When Sc6SiGe2Br6 (#12) is calculated with r2SCAN+D3(BJ), the energy of mixing from Sc2GeBr2 and Sc2SiBr2 in the R-3m structure is 0.110 meV/atom.